formula; space group; experiment; functional; result
laitakarite (Bi₄Se₂S); -; density 8.12 g/cm³ (laitakarite); r2SCAN+rVV10; "ρ_calc 8.13 g/cm^3; decomposition energy (negative if stable) 11 meV per atom; atomisation energy per atom 2.97 eV/atom; DOS(EF) 0.08 per eV per atom"
orthorhombic InGa₂SnO₆; Pnnm; -; r2SCAN meta-GGA; "ρ_calc 6.55 g/cm^3; decomposition energy (negative if stable) 135 meV per atom; atomisation energy per atom 4.63 eV/atom; DOS(EF) 0.08 per eV per atom"
hexagonal ScMn₆Si₆; P6/mmm; -; r2SCAN meta-GGA; "ρ_calc 5.34 g/cm^3; decomposition energy (negative if stable) 2 meV per atom; atomisation energy per atom 4.38 eV/atom; DOS(EF) 0.21 per eV per atom"
cubic Cs₆Te; Fd3̄m; -; r2SCAN meta-GGA; "ρ_calc 1.64 g/cm^3; decomposition energy (negative if stable) 202 meV per atom; atomisation energy per atom 1.24 eV/atom"
monoclinic PtHfO₄; P2/m; -; r2SCAN meta-GGA; "ρ_calc 10.40 g/cm^3; decomposition energy (negative if stable) 36 meV per atom; atomisation energy per atom 6.08 eV/atom"
cubic ScIr₂Ga; Fm3̄m; -; r2SCAN+rVV10; "ρ_calc 13.95 g/cm^3; decomposition energy (negative if stable) -23 meV per atom; atomisation energy per atom 6.48 eV/atom; DOS(EF) 0.08 per eV per atom"
filled skutterudite BaRu₄P₁₂; -; -; r2SCAN meta-GGA; "ρ_calc 5.65 g/cm^3; decomposition energy (negative if stable) 32 meV per atom; atomisation energy per atom 4.66 eV/atom; DOS(EF) 0.21 per eV per atom"
hexagonal MoTc₆Ni; P6̄m2; -; r2SCAN meta-GGA; "ρ_calc 11.04 g/cm^3; decomposition energy (negative if stable) 113 meV per atom; DOS(EF) 0.96 per eV per atom"
TiSe5; Cmcm; -; r2SCAN+D4; "ρ_calc 4.98 g/cm^3; decomposition energy (negative if stable) 5 meV per atom; DOS(EF) 0.01 per eV per atom"
calcio-olivine (Ca₂SiO₄); -; density 2.97 g/cm³ (γ, 298 K); r2SCAN meta-GGA; "ρ_calc 2.98 g/cm^3; decomposition energy (negative if stable) -24 meV per atom; atomisation energy per atom 6.21 eV/atom"
trigonal Nb₆MoB₈C₃; P3̄m1; -; r2SCAN meta-GGA; "ρ_calc 7.30 g/cm^3; decomposition energy (negative if stable) 60 meV per atom; atomisation energy per atom 7.11 eV/atom; DOS(EF) 0.30 per eV per atom"
Ba3PdSc2O7; P4/mmm; -; r2SCAN meta-GGA; "ρ_calc 5.86 g/cm^3; decomposition energy (negative if stable) 55 meV per atom; atomisation energy per atom 5.83 eV/atom"